Task: estimate the PBE result for Pd3In in Pm-3m (remark: doubtful).
Answer: density of states within about 0.4 eV of the Fermi level 0.644 states/eV per atom